- indium zinc oxide (amorphous, 1 In per 5 Zn), Zn atom (bonded to 4 O; 3.25 Å from the defect) at an O vacancy (charge +2; the missing O was bonded to 4 Zn; nearest metals Zn at 1.7 Å, Zn at 2.4 Å, Zn at 2.7 Å, Zn at 2.9 Å and In at 3.1 Å): LAK on r2SCAN geometries (remark: such values missed their lab check; a learned potential made the glass; includes a lasting rearrangement of the glass) ⁶⁷Zn NQCC (C_Q) -16.4 MHz
- Pca2_1 ZrO2 (001) slab in vacuum (3 cation layers), 2 adsorbed H2O per face in a 27 Å² cell, negative face given 1 H⁺ taken from the positive face, polar direction c: HSE06 on r2SCAN+rVV10 geometries (remark: not checked against measurements; the bare film is only metastable; sensitive to the arrangement of H) ionization energy shift with respect to the bare film (referenced to the bulk band edge, average of both faces) -1.44 eV
- alpha-Al2O3 [R-3c], Ir on Al's site, charge +2, spin 1, about C1 symmetry, nucleus: Ir with 6 O at 1.87 to 1.98 Å, part of the defect and with the most spin: r2SCAN on HSE06 geometries (remark: transition-metal guests' couplings missed their lab check; the orbital term is left out, and may be large; the isotropic part lacks core polarization; in a test radical the isotropic part was over 25% off the all-electron value) anisotropic ¹⁹³Ir hyperfine constant b (A∥ = a + 2b) 9.39 MHz
- amorphous In-Ga-Zn oxide (In:Ga:Zn = 2:1:2), O atom (bonded to 1 Ga and 3 Zn; 2.81 Å from the defect) at an O vacancy holding one H (charge +1; as H on metal; the missing O was bonded to 1 In, 1 Ga and 1 Zn; nearest metals Ga at 1.9 Å, Zn at 2.2 Å, Zn at 2.7 Å, In at 3.0 Å and Ga at 3.7 Å): DFT (r2SCAN) (remark: not checked against measurements; a learned potential made the glass; without the cell's charged background, about 0.2 eV higher per unit of positive charge; with the core hole its sign may differ) initial-state O 1s core-level shift (CLS) from the mean O binding energy in the defect-free film 0.52 eV, initial-state O 1s core-level binding energy shift relative to the same atom in the defect-free structure 0.04 eV
- cubic Al1 Sc1 [Pm-3m], vacancy-mediated migration of Os, at an Al lattice site with a paired Al vacancy, rich limits bounded by the pure elements or by spontaneously forming vacancies, no competing compounds included: RPBE on r2SCAN geometries (remark: the same calculation in r2SCAN missed its lab check; diffusion in real samples may be far faster) Ea for diffusion, equilibrium cv, Sc-rich 2.88 eV, Ea for diffusion, equilibrium cv, Al-rich 3.74 eV
- cubic-phase TaN (100) surface, bare before adsorption, with 5.2 × 10¹⁴ O atoms/cm² adsorbed, removal of one surface atom as NO(g), surface area of 0.77 nm² per cell: RPBE//r2SCAN+rVV10 (remark: not checked against measurements; a rebuilt layer, which a real surface needn't reach; an upper bound; r2SCAN+rVV10's magnetism here may be an artefact; the starting surface has a lower form) removal energy at the easiest site found, with any ligands taken from the surface 7.33 eV
- gas-phase protolysis Mo(N(CH3)2)4 + (CH3)2NNH2 → Mo(CH3N(CH3)NH)(N(CH3)2)3 + HN(CH3)2: transition-state theory with Eckart tunneling on ωB97M-V//ωB97X-D3(BJ) (remark: this method missed its lab check on rates; part of the path wasn't followed, so the barrier may be higher) log₁₀ reaction probability per collision (100 °C, high-pressure limit) -14.9, log₁₀ reaction probability per collision (200 °C, high-pressure limit) -13.2, log₁₀ reaction probability per collision (300 °C, high-pressure limit) -12.1, log₁₀ reaction probability per collision (400 °C, high-pressure limit) -11.2
- aqueous [ReO3(H2PO4)(H2O)2], distorted octahedral, singlet, ligand bound by 1 phosphoryl O, protonated at phosphoryl O ×2; ligand, in any protonation state: phosphate: B3LYP-D4/C-PCM with no outer waters d(Re–O_phosphoryl) 2.052 Å, shortest Re–oxo bond length 1.712 Å, longest bond length from Re to oxo 1.717 Å, shortest Re–O(water) distance 2.263 Å, max. rhenium–water bond length r(Re–Ow) 2.290 Å